Formula & Symmetry & Theory & N(E) within ~0.2 eV of E_F [states/eV per atom] & Mean Fermi velocity ⟨v_F⟩ [10⁵ m/s] \\
\hline
LiMg2La & Fm-3m & LDA & 0.628 & 3.324 \\